When the (11-2) surface of HfTeO5 (space group C2/c) (ending in 2 O over O, from the bulk band edges) is calculated with r2SCAN meta-GGA, the electron affinity χ is 4.8 eV. When the (100) K₄ThMo₄O₁₆ surface (space group I4₁/a) (outermost layer O (out of MoO), subsurface K, O, Mo (out of MoO) and 2 O, from the bulk band edges) is calculated with r2SCAN meta-GGA, the electron affinity χ is 2.7 eV. When the (001) tetragonal LaBiOS₂ surface (outermost layer S, subsurface Bi, from the bulk band edges) is calculated with r²SCAN+rVV10, the electron affinity χ is 4.3 eV. We ran r2SCAN meta-GGA on the (110) ordered Mg₀.₇₅Cd₀.₂₅S surface (space group P4̄3m) (outermost layer Mg₂S₂, subsurface MgCdS₂, from the bulk band edges) and found that its electron affinity χ is 3.4 eV. We ran HSE06 hybrid DFT on the (001) face of Na₂NbO₂(AsO₄) (space group C2/c) (outermost layer a half layer of O, subsurface O, NaOAs, Nb, 2 O, O, 2 Na, O, 2 O, Nb, NaOAs, O, 2 O and O, from the bulk band edges) and found that its electron affinity χ is 3.7 eV. When the (001) C₈H₁₆FeN₄Na₂O₄S₂ surface (space group P2₁/c) (outermost layer 2 H (out of CH₂), subsurface C (out of CH₂), H, H, HN, H, H, CO, C, S, HO, N, C, Na₂Fe, C, N, HO, S, C, CO, H, H, HN, H, H, CH₂, CH₂ and H, from the bulk band edges) is calculated with r²SCAN+rVV10, the electron affinity χ is 1.6 eV. When the (100) surface of CaNiP2O7 (space group P-1) (ending in O over O and O, from the bulk band edges) is calculated with HSE06 hybrid DFT, the electron affinity χ is 2.6 eV. When the (010) ordered Mg₀.₅Cd₀.₅Te surface (space group Pmn2₁) (outermost layer CdTe, subsurface CdTe, from the bulk band edges) is calculated with r²SCAN+rVV10, the electron affinity χ is 3.8 eV. We ran HSE06 hybrid DFT on the (001) Ba₄WN₄Cl₂ surface (space group P2₁/m) (outermost layer Ba, subsurface Cl, from the bulk band edges) and found that its electron affinity χ is 0.1 eV. When the (211) Tb₃Cu₃Sb₄ surface (space group I4̄3d) (outermost layer Sb, subsurface Tb, from the bulk band edges) is calculated with HSE06 hybrid DFT (remark: 4f levels left out), the electron affinity χ is 3.7 eV. When the (100) ordered Mg₀.₅Cd₀.₅Se surface (space group P4̄m2) (outermost layer CdSe, subsurface MgSe, from the bulk band edges) is calculated with r²SCAN+rVV10, the electron affinity χ is 4.4 eV. When the (001) Rb₃Cu₂Cl₇ surface (space group Ccce) (outermost layer 2 Cl, subsurface Rb₃Cu₂Cl₃, from the bulk band edges) is calculated with HSE06 hybrid DFT, the electron affinity χ is 5.2 eV.